Simulation summary

According to DFT-PBEsol, the neutral V_O defect (next to 3 Si) in magnesium metasilicate (MgSiO₃) (space group C2/m) (30-atom simulation cell) has a mean outward shift of the defect site's first shell of neighbours of -0.042 Å and a largest shift of a host atom of 0.058 Å.
At the DFT-PBEsol level, a neutral Mg vacancy (site 1 of 2) in Mg2CdZn3Te6 (space group P3m1) (36-atom cell) shows a mean outward shift of the defect site's first shell of neighbours of -0.304 Å and a largest shift of a host atom of 0.335 Å.
According to DFT-PBE, the neutral V_Ag defect in tetragonal AGS (32-atom simulation cell) has a mean outward shift of the defect site's first shell of neighbours of -0.124 Å and a largest shift of a host atom of 0.136 Å.
At the DFT-PBE level, the neutral V_Zr defect (site 1 of 2) in HfO₈TiZr₂ (space group Pm) (24-atom simulation cell) shows a mean outward shift of the defect site's first shell of neighbours of 0.144 Å and a largest shift of a host atom of 0.386 Å.
According to DFT-PBEsol, the neutral Zn_Te defect (site 1 of 2) in zinc telluride (ZnTe) (space group P6₃mc) (32-atom simulation cell) has a mean outward shift of the defect site's first shell of neighbours of -0.068 Å and a largest shift of a host atom of 0.124 Å.
At the DFT (LDA) level, the neutral V_Nb defect in C₂NbSi (space group P6₃mc) (32-atom simulation cell) shows a mean outward shift of the defect site's first shell of neighbours of 0.093 Å and a largest shift of a host atom of 0.099 Å.
At the DFT-PBEsol level, the neutral V_Hf defect in HfN₄Ti₃ (space group P4/mmm) (32-atom simulation cell) shows a mean outward shift of the defect site's first shell of neighbours of 0.028 Å and a largest shift of a host atom of 0.107 Å.
According to DFT-r2SCAN, the neutral V_P defect in Al₂As₂Ga₂PSb (space group Fmm2) (32-atom simulation cell) has a mean outward shift of the defect site's first shell of neighbours of -0.137 Å and a largest shift of a host atom of 0.501 Å.